{"formula": "Sc3PdCu8", "sg": "P3m1", "xc": "r2SCAN", "elastic constant (C11) [GPa]": 202, "elastic constant (C12) [GPa]": 97.9, "elastic constant (C13) [GPa]": 88.1, "elastic constant (C33) [GPa]": 204, "elastic constant (C44) [GPa]": 45.8, "elastic constant (C14) [GPa]": -5.9}
{"formula": "Y₃Ga₅S₁₂", "sg": "Ia-3d, cubic", "xc": "r2SCAN", "mean Bader charge (Y) [e]": 2.08, "mean Bader charge (Ga) [e]": 1.37, "mean Bader charge (S) [e]": -1.09}
{"formula": "CaCrRhP₂", "sg": "I-4m2, tetragonal", "xc": "r2SCAN", "remark": "metallic, and in good metals electrons carry most of the heat", "bulk over shear modulus": 1.45, "longitudinal sound speed [km/s]": 6.31, "transverse sound speed [km/s]": 3.78, "mean sound speed [km/s]": 4.18, "Debye temperature [K]": 495, "minimum lattice thermal conductivity [W/(m K)]": 1.2}
{"formula": "delta-Ni₅Ga₃", "xc": "r2SCAN", "shear modulus [GPa]": 75.0, "Young's modulus [GPa]": 199, "Poisson ratio": 0.32, "density [g/cm³]": 9.08, "hydrostatic bulk modulus [GPa]": 188, "universal anisotropy index": 0.87}
{"formula": "CaScIrO₆", "sg": "P-31c, trigonal", "xc": "r2SCAN", "mean Bader charge (Ca) [e]": 1.66, "mean Bader charge (Sc) [e]": 2.10, "mean Bader charge (Ir) [e]": 2.44, "mean Bader charge (O) [e]": -1.03}
{"formula": "Mn₄AlSiC₂", "sg": "P-6m2, hexagonal", "xc": "r2SCAN", "interband ε2 (3 eV)": 15, "interband ε2 (5 eV)": 13}
{"formula": "K₂Zr₃OF₁₂", "sg": "R-3m, rhombohedral", "xc": "r2SCAN", "r2SCAN gap without the coupling [eV]": 6.34}
{"formula": "La₄Au₂N", "sg": "I4/mmm, tetragonal", "xc": "r2SCAN", "mean Bader charge (La) [e]": 1.44, "mean Bader charge (Au) [e]": -1.97, "mean Bader charge (N) [e]": -1.82}
{"formula": "CrHfSnO6", "sg": "P-31c", "xc": "r2SCAN+U", "other spins edge below the valence band top [eV]": 0.51, "other spins edge above the conduction band bottom [eV]": 1.98}
{"formula": "Al₂Si₂O₅(OH)₄", "sg": "Cc, monoclinic", "xc": "r2SCAN+rVV10", "elastic constant (C46) [GPa]": 2.1}
{"formula": "Ni₂RhGe", "sg": "P4/mmm, tetragonal", "xc": "r2SCAN", "states at the Fermi level [per eV per atom]": 0.51}
{"formula": "Ta₃Te₂S₄", "sg": "P3m1, trigonal", "xc": "HSE06", "theoretical band gap [eV]": 0.0}